Calculated properties

Crystal  Space group  Case  Method  Al-Sb bond length (most elongated bond of this type) under a shear strain of 17.5% [angstrom]  Al-Sb bond length (most elongated bond of this type) under a shear strain of 21% [angstrom]  Al-Sb bond length (most elongated bond of this type) under a shear strain of 24.5% [angstrom]  Al-Sb bond length (most elongated bond of this type) under a shear strain of 28% [angstrom]  Al-Sb bond length (most elongated bond of this type) under a shear strain of 31.5% [angstrom]
AlSb  F-43m  in shear on (111) along [-1-12], other stresses relaxed  DFT (r2SCAN)  2.714  2.735  2.763  2.795  2.832